Computed values

crystal	space group	case	theory	remark	mean electron mass [m_e]	measured
Ca2Ta2O7	Fd-3m	+0.8% uniaxial strain along [111]	DFT-r2SCAN	-	0.71	-
wolframite-type MgWO4	P2/c, No. 13	(001) plane strained biaxially by +0.5%	DFT-HSE06	-	2.10	-
r-BN	R3m	at 3 GPa	non-SCC DFTB+LJ (tight binding)	-	0.79	-
Al4CO4	Cmc2_1, No. 36	(001) plane strained biaxially by +1%	DFT-PBEsol	-	0.38	-
ordered In0.75Ga0.125Al0.125N	P3m1, No. 156	(0001) plane strained biaxially by +1.2%	DFT-PBEsol	-	0.04	-
K2Cd2STeSe	Cm, No. 8	(001)-plane biaxial strain: +1.5%, cell clamped out of plane	DFT-r2SCAN	-	0.23	-
AlN	Fm-3m, No. 225	uniaxially strained by -2% along [110]	rSCAN	doubtful	0.40	-
Cs2Te3	Cmc2_1, No. 36	uniaxially strained by -2% along [100]	DFT-PBEsol	-	0.73	-
CCl3F3Ge	C2/m, No. 12	-	rVV10	doubtful	2.02	-
Y3Cu3SeS5	P31m	-	DFT-HSE06	-	0.83	-
CsLiTeBr4Cl2	C2, No. 5	under an applied pressure of 8 GPa	TASK	doubtful	2.04	-
NaAlO2	P6_3/mmc, No. 194	in the AgAlO2 lattice	DFT-HSE06	-	0.43	-
Sr3NbN3	Cmcm, No. 63	-	DFT-r2SCAN	-	0.80	-
Sr3MgFe2O9	P-3m1, No. 164	(0001) plane strained biaxially by -4.5%	SOGGA11	doubtful	2.00	-
Rb2KAu3Bi2	R-3m	-	WC	-	0.39	-
Ba4GeTeIBr	Imma	Imma order with 100% unlike pairs	DFT-PBEsol	-	0.20	-
Li2ZnSi	F-43m, No. 216	-	DFT-r2SCAN	-	0.43	-
C5H6N2O5	P-1, No. 2	under an applied pressure of 3 GPa	DFT (LDA)	-	3.00	-
Mg4HgPbSe4Te2	Cm, No. 8	(010) plane strained biaxially by +1.5%	SCAN+rVV10	-	0.25	-
CsLiZnTe2	I-4m2, No. 119	-	DFT-PBEsol	-	0.18	-
Ta2NbSbO10	Pm, No. 6	(010)-plane biaxial strain: +4.5%, cell clamped out of plane	rev-vdW-DF2	doubtful	1.31	-
IrBiSe	P213	+0.8% uniaxial strain along [111]	MS1	-	0.34	-
LaGaO3	Pm-3m, No. 221	-	vdW-DF	-	0.74	-
C5FeTe5	C2/c, No. 15	-	MS-PBEl	-	2.08	-
C7H4NiO2S7	C2/c	at 1 GPa	vdW-DF-cx	-	2.72	-
C4H6N2O4	P-1, No. 2	under an applied pressure of 3 GPa	DFT (LDA)	doubtful	4.12	-
NiAs-type BaO	P6_3/mmc, No. 194	under an applied pressure of 4 GPa	DFT (LDA)	-	0.49	BaO (phase not stated) at ambient pressure: electron mass 0.59 m_e (600 K, Hall mobility)
C10H12P2O4	P-1, No. 2	-	MGGAC	-	1.57	-
Cs4F3Br	Pmmm, No. 47	-	DFT-PBEsol	-	0.41	-
SrSn3Ti4O12	Amm2	at 4 GPa	DFT-PBEsol	doubtful	0.92	-
C6H6N2O4S	Cc, No. 9	under +2.25% shear between [001] and [010]	rVV10	doubtful: the cell isn't fully relaxed	5.92	-
CaBiSe2Br	C2/m	-	DFT-r2SCAN	-	0.32	-